First-principles data

1. Ta2Se3 (space group P2_1/m), +1.2% equibiaxial strain in (100): MACE-MPA-0 (machine-learned potential) average volume per atom 20.9 A^3/atom
2. ordered Cd0.75Hg0.25Se (space group P-43m): hybrid DFT (HSE06) calculated direct gap Eg,dir 1.043 eV
3. Ti5Pd (space group P4/mmm): hybrid DFT (HSE06) (remark: without LO-TO splitting) ω_max(Γ) 282 cm-1
4. Mg4ZnO5 (space group Immm), at 6 GPa: DFT (PBEsol) calculated direct gap Eg,dir 3.756 eV